DFT results

[r2SCAN] Ni4GaSi7 (I-42m), interstitial H: binding energy of an extra hydrogen atom to the host lattice = -1.68 eV, change in cell volume induced by one extra hydrogen atom = 4.1 Å³, M_tot(host cell + one H atom) − M_tot(host cell) = 0.00 μB
[r2SCAN] C40 CrSi2 (P6222), interstitial H: binding energy of an extra hydrogen atom to the host lattice = -1.94 eV, change in cell volume induced by one extra hydrogen atom = 4.2 Å³, M_tot(host cell + one H atom) − M_tot(host cell) = 1 μB
[r2SCAN] rhombohedral Er2Ni2Sc (R-3), hydrogen interstitial (remark: 4f moments left out): binding energy of an extra hydrogen atom to the host lattice = 1.01 eV, change in cell volume induced by one extra hydrogen atom = -2.0 Å³, M_tot(host cell + one H atom) − M_tot(host cell) = 0.00 μB
[r2SCAN] HfV3C (Pnma), interstitial H: binding energy of an extra hydrogen atom to the host lattice = 0.91 eV, change in cell volume induced by one extra hydrogen atom = 1.5 Å³, M_tot(host cell + one H atom) − M_tot(host cell) = 0.00 μB
[r2SCAN] cubic Mg2Y (Fd-3m), hydrogen interstitial (remark: in a cell of 12 atoms): binding energy of an extra hydrogen atom to the host lattice = 0.56 eV, change in cell volume induced by one extra hydrogen atom = 1.5 Å³
[r2SCAN] rhombohedral Mo3N2 (R-3m), hydrogen interstitial (remark: in a cell of 15 atoms): binding energy of an extra hydrogen atom to the host lattice = 0.22 eV, change in cell volume induced by one extra hydrogen atom = 1.1 Å³
[r2SCAN] monoclinic Tm3Al5O12 (TmAG) (Pm), hydrogen interstitial (remark: 4f moments left out): binding energy of an extra hydrogen atom to the host lattice = -2.13 eV, change in cell volume induced by one extra hydrogen atom = 5.1 Å³, M_tot(host cell + one H atom) − M_tot(host cell) = 1 μB
[r2SCAN] Zr4N (Cmce), interstitial H: binding energy of an extra hydrogen atom to the host lattice = 0.89 eV, change in cell volume induced by one extra hydrogen atom = 2.4 Å³, M_tot(host cell + one H atom) − M_tot(host cell) = 0.00 μB
[r2SCAN] cubic Al2CuNi (Fm-3m), hydrogen interstitial: binding energy of an extra hydrogen atom to the host lattice = -1.13 eV, change in cell volume induced by one extra hydrogen atom = 3.3 Å³
[r2SCAN] cubic Li3Sn (Fm-3m), hydrogen interstitial: binding energy of an extra hydrogen atom to the host lattice = -0.22 eV, change in cell volume induced by one extra hydrogen atom = 7.0 Å³, M_tot(host cell + one H atom) − M_tot(host cell) = 0.00 μB
[r2SCAN] tetragonal CoNi8 (I4/mmm), hydrogen interstitial: binding energy of an extra hydrogen atom to the host lattice = -0.23 eV, change in cell volume induced by one extra hydrogen atom = 2.2 Å³, M_tot(host cell + one H atom) − M_tot(host cell) = -0.37 μB, net moment loss −ΔM on addition of one H atom = 0.37 μB
[r2SCAN] tetragonal Al3AuLa (I4mm), hydrogen interstitial: binding energy of an extra hydrogen atom to the host lattice = -0.15 eV, change in cell volume induced by one extra hydrogen atom = 2.0 Å³, M_tot(host cell + one H atom) − M_tot(host cell) = 0.00 μB
[r2SCAN] Ni6RuZn (Fm-3m), interstitial H: binding energy of an extra hydrogen atom to the host lattice = -0.11 eV, change in cell volume induced by one extra hydrogen atom = 1.5 Å³, M_tot(host cell + one H atom) − M_tot(host cell) = -1.5 μB, net moment loss −ΔM on addition of one H atom = 1.50 μB
[r2SCAN] Zr14N19 (C2/m), interstitial H: binding energy of an extra hydrogen atom to the host lattice = 2.05 eV, change in cell volume induced by one extra hydrogen atom = 1.9 Å³, M_tot(host cell + one H atom) − M_tot(host cell) = 0.00 μB
[r2SCAN] hexagonal AlErNi (P-62m), hydrogen interstitial (remark: 4f moments left out): binding energy of an extra hydrogen atom to the host lattice = 0.68 eV, change in cell volume induced by one extra hydrogen atom = 3.0 Å³, M_tot(host cell + one H atom) − M_tot(host cell) = 0.00 μB
[r2SCAN] tetragonal C4Sc2V3 (I4/m), hydrogen interstitial: binding energy of an extra hydrogen atom to the host lattice = 1.29 eV, change in cell volume induced by one extra hydrogen atom = -0.5 Å³, M_tot(host cell + one H atom) − M_tot(host cell) = 0.00 μB